{"compound": "HfF4(100)", "system": "reaction Hf* + 4 F* + 3 SiI4(g) → Hf vacancy + HfFI3(g) + 3 SiFI3(g) at a top Hf atom (originally bonded to 6 F), 1.52 nm² supercell", "method": "HSE06-D3(BJ)//r2SCAN+rVV10", "remark": "r2SCAN+rVV10 missed its lab check on which materials etch", "overall reaction energy per atom removed [eV]": 2.76}
{"compound": "LaF3(0001)", "system": "reaction La* + 3 F* + Hdmae(g) → La vacancy + LaF2(dmae)(g) + HF(g) (dmae = 2-dimethylaminoethoxide) at a top La atom (originally bonded to 9 F), 1.33 nm² cell", "method": "ωB97M-V//r2SCAN+rVV10", "remark": "r2SCAN+rVV10 missed its lab check on which materials etch", "overall reaction energy per atom removed [eV]": 6.51}
{"compound": "Al2O3(0001) (α phase, bare surface)", "system": "reaction Al* + 3 HCl(g) + 2 pyridine(g) → Al vacancy holding 3 H + AlCl3(py)2(g) (py = pyridine) at a top Al atom (originally bonded to 3 O), 1.37 nm² supercell", "method": "rev-vdW-DF2//r2SCAN+rVV10", "remark": "not checked against measurements", "overall reaction energy per atom removed [eV]": -3.55}
{"compound": "bulk ZrF4", "space_group": "C2/c", "system": "etch reaction ZrF4(s) + PMe3(g) → ZrF4(PMe3)(g)", "method": "RPBE//r2SCAN+rVV10", "remark": "only r2SCAN+rVV10 has a lab check's verdict", "overall reaction energy per atom removed [eV]": -0.14}